First-principles data

Within r2SCAN, the (110) surface of WRhPt [Imm2] (8.9 Å film) is found to have an electronic density of states near the Fermi level (within about 0.2 eV) of 0.850 states/eV per atom.